Calculated properties

Calculations on LiCuFBr (space group R3m, no. 160) with PBE yield a min. optical phonon freq. at Γ (imag. as negative) of 48.09 1/cm.
Calculations on Ti2InC MAX phase (at 12 gigapascals) with CHGNet 0.3.0 (machine-learned potential) yield a min. optical phonon freq. at Γ (imag. as negative) of 50.75 1/cm.